Compound & System & Functional & Remark & Result \\
\hline
amorphous Al₂O₃ surface bearing 7.2 OH groups per nm² & reaction Mo(cht)(CO)3 → Mo(cht)(CO)2* + CO (Mo(cht)(CO)3 = tricarbonyl(cycloheptatriene)molybdenum) at a full inhibitor layer of (dimethylamino)trimethylsilane (bound by SiMe3(NMe2) + H* → SiC3H9* + C2H7N; 2.7 per nm²), 1.11 nm² slab cell, gas phase at 10 Pa & transition-state theory on HSE06-D3(BJ)//r²SCAN+rVV10 & not checked against measurements; a spectator ligand has slipped on or left its metal; one patch of a glass that a learned potential made; the slab has a lower form; with estimated vibrations & common logarithm of the net per-site reaction rate in s⁻¹ at 150 °C, competition from other reactions ignored -19.8; common logarithm of the net per-site reaction rate in s⁻¹ at 250 °C, competition from other reactions ignored -16.4; common logarithm of the net per-site reaction rate in s⁻¹ at 350 °C, competition from other reactions ignored -14.1 \\
gas-phase reaction GaCl2(NEtMe) → GaCl2 + NEtMe & - & PBE0-D3(BJ) & - & initial-state Ga-N bond length for the ligand that is lost 1.786 Å; summed Wiberg-Mayer bond order to the departing ligand 1.00; relaxed bond force constant k_relaxed for the bond that dissociates 414 N/m; Bader charge of the leaving ligand in the reactant -0.46 e; unrelaxed electronic dissociation energy 316 kJ/mol \\
gas-phase reaction PH2(SH) → PH + H2S & - & ωB97M-V//PBE0-D3(BJ) & not checked against measurements; the products need a change of spin & enthalpy of activation, ΔH‡, at T = 298 K for one step 243.2 kJ/mol; Δ‡G (one step, 298 K, 1 bar) 241 kJ/mol; Δ‡G (one step, 500 K, 1 bar) 240 kJ/mol; Δ‡G (one step, 700 K, 1 bar) 240 kJ/mol \\
acetylacetone (enol) adsorbed on bare Cu(100) & coverage 0.99 per nm², intact & r²SCAN+rVV10 & - & shortest C(adsorbate)-Cu(surface) bond length 2.06 Å; shortest O(adsorbate)-Cu(surface) bond length 2.00 Å; largest-magnitude change in C-O bond length on adsorption (signed) 0.105 Å; largest Δr(C–C) upon adsorption 0.078 Å; largest-magnitude change in O-H bond length on adsorption (signed) -0.028 Å \\
SiI4 adsorbed on bare Si(100), with buckled dimers (p(2×2)) & coverage 0.85 per nm², reacted: split into SiI2 (on Si) and 2 × I (on Si), 2 I-Si bonds opened & HSE06-D3//r²SCAN+rVV10 & the same calculation in r2SCAN+rVV10 missed its lab check; other products may be lower & reactive adsorption energy E_ads vs. gas-phase adsorbate (more negative = stronger binding) -4.48 eV \\
H-terminated Si(001)-(2×1) & reaction GeCl2(g) + H* → GeHCl2* (insertion in a surface bond) at a surface Ge atom next to Si, cell area 2.36 nm² & HSE06-D3(BJ)//r²SCAN+rVV10 & not checked against measurements & energy of adsorption of the unreacted species (exothermic taken as negative) -0.78 eV; relative energy of the product (non-interacting reactants taken as zero) -1.28 eV \\
amorphous InGaZnO4 of low density (5.24 g/cm³) & O atom (of a hydroxyl; neighbours In at 2.17 Å (which has 6 O), In at 2.17 Å (6 O); H at 0.973 Å; 0.97 Å from the defect) at interstitial H (charge +1; as a hydroxyl; nearest metals In at 2.4 Å, In at 2.6 Å, Ga at 2.9 Å, Ga at 3.0 Å and Zn at 3.2 Å) & r²SCAN ΔSCF & a learned potential made the glass; without the cell's charged background, about 0.2 eV higher per unit of positive charge & core-electron binding energy shift ΔCEBE of O 1s from the O mean in the defect-free film 1.44 eV \\
gas-phase protolysis Ni(tmeda)Cl2 + N2H4 → Ni(NH2NH)(tmeda)Cl + HCl & tmeda: tetramethylethylenediamine & ωB97X-D3(BJ) & - & length of the reacting Ni–Cl bond in the first reactant 2.21 Å; MBO(Ni–Cl) for the reacting bond in the first reactant 0.83; Hirshfeld charge of Ni in the first reactant 0.28 e; length of the reacting H–N bond in the second reactant 1.02 Å; Mayer bond order of the reacting H-N bond in the second reactant 0.99 \\